First-principles data

According to PBEsol ΔSCF on HSE06 geometries, an Al atom (bonded to 5 O at 1.80 to 2.08 Å; 1.9 Å from the defect's centre; 2.9 Å into the amorphous Al2O3 from the interface at the Ga face (0001) of Al0.25Ga0.75N) at an O vacancy (charge 0; 3.0 Å into the amorphous Al2O3 from the interface at the Ga face (0001) of Al0.25Ga0.75N) in a stack of Al0.25Ga0.75N(0001)–Al2O3 interface structure (remark: atoms' shifts narrowly missed their lab check; one small model of the interface; the glass has partly ordered; the frozen core made Al's shifts 12% off in test molecules) has a XPS binding-energy shift of Al 2p from the same atom's defect-free value of -0.58 eV, an initial-state Al 2p binding energy shift relative to the same atom in the defect-free structure of -0.06 eV and a final-state component of the Al 2p CLS vs. the same atom in the defect-free cell of -0.52 eV.